Calculated properties

With PBEsol+D3, we obtain for a 2D form of SiGe5P6 (remark: doubtful: the result may have an error that comes from the set-up or the analysis) an electron affinity of 4.05 eV.

Calculations on P substituting for Te (next to 2 Bi and 1 Sb) in BiSbSeTe2 [Pm] (25% P) with LDA (VWN) yield a calculated gap between filled and empty levels of 0.000 eV.

Calculations on N_O in scheelite SrWO4 [I41/a] (1 in 16) with r²SCAN yield a net spin moment of the cell of 1 μB and a largest spin moment on one atom of 0.551 μB.

With GGA-PBEsol, we obtain for Al_Zn (6-fold site) in hexagonal Zn2Mn3O8 [P63mc] (1 in 4) a lattice constant a of 5.685 Å, a lattice constant c of 9.115 Å, a mean distance from the doped site to its 6 nearest neighbours of 1.934 Å and a change in volume per atom of -2.598 %.

Calculations on Br substituting for S (next to 3 Mo) in WMoS2Te2 [P3m1] (1 in 8) with rev-vdW-DF2 yield a lattice constant a of 3.358 Å, a lattice constant c of 13.36 Å, a mean distance from the doped site to its 3 nearest neighbours of 2.634 Å and a change in volume per atom of 1.062 %.

In the lab, the (001) surface of NaCl (Fm-3m) shows a surface energy of 0.3 J/m² ((001) face, extrapolated to 0 K, cleavage or contact angle). With vdW-DF-cx, we obtain for NaCl (001) (5.6 Å film) a surface energy of 0.29 J/m2.

When BaSnS2 (P21/c) is measured, the band gap is 2.4 eV (monoclinic). Calculations on BaSnS2 [P21/c] with r²SCAN yield a calculated widest gap near the Fermi level of 1.961 eV and a calculated gap between filled and empty levels of 1.961 eV.

Calculations on V_Nb× in monoclinic ordered TiTa0.5Nb0.5C2 [P2/m] (32-atom cell) with GGA-PBE yield a mean outward shift of the defect site's first shell of neighbours of 0.046 Å and a largest shift of a host atom of 0.081 Å.